Computed values

DFT-r2SCAN gives La₆Ir₃Ga (space group P2₁/m) a free-carrier plasma frequency of 1.53 eV, a root-mean-square Fermi velocity of 2.17 ×10⁵ m/s, a λ × ρ0 of 50.1 ×10⁻¹⁶ Ω m², a ħω_p,min of 1.32 eV, a largest principal plasma frequency of 1.87 eV and a product of bulk resistivity and mean free path (ρ0λ) along the optimal axis of 34.6 ×10⁻¹⁶ Ω m².
DFT-r2SCAN gives Ir₄Zn₃Ga (space group I4/mmm) an absorption cross section per unit volume of a small sphere in water from 400 to 700 nm of 20 μm²/μm³ and an absorption cross section per unit volume of a small sphere in water from 700 to 1350 nm of 7.5 μm²/μm³.
DFT-r2SCAN predicts that Sc₃S₂ (space group R3̄m) has an interband imaginary permittivity ε″ at 3 eV of 5.1 and an interband imaginary permittivity ε″ at 5 eV of 4.4.
DFT-r2SCAN predicts that La₂Zn₃Ge (space group Pmm2) has a ρλ along the worst axis of 28.3 ×10⁻¹⁶ Ω m² and a charge-current spin polarization Pj of 5 %.